Q: What does PBE give for 3C-SiC:OV⁰ with side C/C/C and strain (%) = (+2, +2, −2)?
A: The E_ZPL is 1.010 eV, the Huang-Rhys factor S is 0.695 and the Stark-shift dipole moment in the z direction is -2.00 D.

Task: estimate the ΔSCF r²SCAN result for OV⁰ (Ge+Ge+Ge cap) in 3C-SiC at strain ε = (+1, +1, +1.2)%.
Answer: E_ZPL 1.048 eV